ordered Zr0.8Ti0.2Mg (P4/mmm, no. 123) / DFT-LDA / average DOS within approximately ±0.2 eV of the Fermi level 0.723 states/eV per atom
La2Dy2Ge2O (I4/mmm, no. 139) / r2SCAN meta-GGA / average DOS within approximately ±0.2 eV of the Fermi level 1.124 states/eV per atom / spin polarisation near the Fermi level -45.98 % / maximum local spin moment 4.603 μB
Ti4Mn3Pd (P4/mmm, no. 123), -0.8% uniaxial deformation along [110] / DFT (PBEsol) / average DOS within approximately ±0.2 eV of the Fermi level 0.701 states/eV per atom / spin polarisation near the Fermi level -21.08 % / maximum local spin moment 0.265 μB / total energy per atom referenced to zero strain 0.947 meV atom⁻¹ / uniaxial normal stress (compression negative) -2.320 GPa
FeIr6Cu (P4/mmm, no. 123), -2.4% uniaxial deformation along [110] / r2SCAN meta-GGA / average DOS within approximately ±0.2 eV of the Fermi level 1.004 states/eV per atom / spin polarisation near the Fermi level 1.72 % / maximum local spin moment 3.205 μB / total energy per atom referenced to zero strain 10.21 meV atom⁻¹ / uniaxial normal stress (compression negative) -10.14 GPa
YLuAu6 (Pmm2, no. 25), +0.75% uniaxial deformation along [001] / DFT (PBEsol) / average DOS within approximately ±0.2 eV of the Fermi level 0.326 states/eV per atom / total energy per atom referenced to zero strain 0.383 meV atom⁻¹ / uniaxial normal stress (compression negative) 0.907 GPa
PtPd3 (Cmmm, no. 65) / PBEsol+SOC / average DOS within approximately ±0.2 eV of the Fermi level 1.824 states/eV per atom
Ir2Al3 (I4/mmm, no. 139), using the Co2Al3 cell parameters / TM / average DOS within approximately ±0.2 eV of the Fermi level 0.566 states/eV per atom
Zn7Cu (Fmmm, no. 69), -4.5% equibiaxial strain in (010) / r2SCAN+D3(BJ) (remark: doubtful: the k-mesh, or the interpolation on it, may be too coarse) / average DOS within approximately ±0.2 eV of the Fermi level 0.253 states/eV per atom
FeRh2Ga3 (P4/mmm, no. 123), using the FeRh2Al3 cell parameters / vdW-DF-cx / average DOS within approximately ±0.2 eV of the Fermi level 0.415 states/eV per atom
La4PbAsTe2 (P2/m, no. 10) / r2SCAN meta-GGA / average DOS within approximately ±0.2 eV of the Fermi level 0.343 states/eV per atom
Hf2Rh2Zn (Immm, no. 71) / vdW-DF-C09 / average DOS within approximately ±0.2 eV of the Fermi level 0.706 states/eV per atom
CoFe3 (R-3m, no. 166) / DFT-LDA / average DOS within approximately ±0.2 eV of the Fermi level 0.867 states/eV per atom / mean Fermi velocity ⟨v_F⟩ 3.561 10⁵ m/s / spin polarisation near the Fermi level -1.55 % / maximum local spin moment 2.371 μB
HfN (hafnium nitride) (P-62m, no. 189), +1.5% equibiaxial strain in (0001) / DFT (PBEsol) / average DOS within approximately ±0.2 eV of the Fermi level 0.638 states/eV per atom / total energy per atom referenced to zero strain 7.745 meV atom⁻¹ / mean in-plane stress (negative in compression) 6.942 GPa
Ba2PtCuSb2 (P-6m2), +3% biaxial strain in the (0001) plane, other dimensions held / r2SCAN meta-GGA / average DOS within approximately ±0.2 eV of the Fermi level 0.486 states/eV per atom / mean in-plane stress (negative in compression) 4.332 GPa
Sc2Fe2Zn (Immm) / DFT (PBEsol) / average DOS within approximately ±0.2 eV of the Fermi level 0.832 states/eV per atom / spin polarisation near the Fermi level -14.92 % / maximum local spin moment 0.832 μB
Pd2CdIn5 (Amm2, no. 38) / WC / average DOS within approximately ±0.2 eV of the Fermi level 0.370 states/eV per atom